r2SCAN meta-GGA gives monoclinic Cs5HBr2F2 (space group C2/m) (remark: doubtful: the cell and its end members may not have kept one structure) an alloy formation enthalpy from the C2/m parent compounds Cs5HF4 and Cs5HBr4 of 40.81 meV atom⁻¹.